TaNiAl2 (space group P4/mmm), (110) surface, 10.0 Å film by vdW-DF-C09 => near-Fermi-level density of states (DOS, window half-width ≈ 0.2 eV) 0.475 states/eV per atom
ScBi2S4Br (space group C2/m), Cl replacing Br, 1-in-6 replacement by HSE06 => lattice constant a 12.69 Å, cell parameter along the b axis 3.827 Å, cell parameter along the c axis 9.632 Å, mean distance between the dopant and its 14 nearest neighbours 3.680 Å, relative change in volume per atom -0.479 %
Ta13W3 (space group Amm2), neutral vacant Ta site (site 2 of 7), cell size N_atoms = 32 by r²SCAN => maximum host-atom displacement 0.165 Å
HfP2O6F2 (space group P-3m1), 2D sheet, 1L by r²SCAN+D3(BJ)-ATM => E_form -2.96 eV/atom
TaNb3Co8Al4 (space group Pm-3m) by PBEsol => mean atomic volume 12.8 A^3/atom
Ba4LiAg3Cu4As8 (space group I-42m) by PBEsol => near-Fermi-level density of states (DOS, window half-width ≈ 0.4 eV) 0.372 states/eV per atom, Hill shear modulus 37.97 GPa, VRH-averaged elastic modulus E 97.05 GPa, energy relative to the composition-weighted average of BaAgCuAs2 and BaLiCuAs2 in their P4/nmm forms -7.461 meV/atom, νH 0.278, vL (polycrystal) 4.191 km/s
AsP3 (space group Pm), sheet, 4 layers by rVV10 (remark: doubtful) => WF 4.32 eV
BaAlSnH (space group P3m1), (11-20)-oriented surface, 4.6 Å thick layer by PBEsol => surface energy per unit area 0.81 J/m²
SrZnGa2Sn (space group Imm2), (100)-oriented surface, 6.7 Å thick layer by rMS-RPBEl => WF 3.79 eV
stannite Cu2CdGeSe4 (space group I-42m), Rh substituting for Cd, 1 in 5 by r²SCAN => lattice constant a 5.767 Å, cell parameter along the c axis 10.95 Å, mean distance between the dopant and its 4 nearest neighbours 2.425 Å, relative change in volume per atom -1.446 %
MnCo5Ga4 (space group P4/mmm) by PBEsol => near-Fermi-level density of states (DOS, window half-width ≈ 0.2 eV) 0.592 states/eV per atom, DOS spin polarization near EF 43.31 %, highest spin moment of any atom 2.783 μB
Ca5LaN4 (space group C2/m), (100)-oriented surface, 7.6 Å thick layer by PBEsol => near-Fermi-level density of states (DOS, window half-width ≈ 0.2 eV) 0.501 states/eV per atom
Ag2Al2SSe3 (space group C2) by PBEsol => harmonic average of the effective mass of holes over crystal directions 0.416 m0, Hill shear modulus 17.43 GPa, VRH-averaged elastic modulus E 46.55 GPa, νH 0.335, vL (polycrystal) 3.809 km/s
Ga5Al3Sb8 (space group Cmm2), Si replacing Sb (next to 3 Al and 1 Ga), 1-in-16 replacement by vdW-DF-C09 => calculated width of the largest electronic gap close to EF 0.458 eV, calculated HOMO-LUMO energy gap ΔEHL 0.000 eV
IrIn2O6 (space group Pnnm), (001)-oriented surface, 17.4 Å thick layer by r²SCAN+D3(BJ) => surface energy per unit area 1.69 J/m²
SrMnZrN3 (space group P21/m), (010)-oriented surface, 9.9 Å thick layer by PBEsol (remark: doubtful) => CBM depth below vacuum 3.13 eV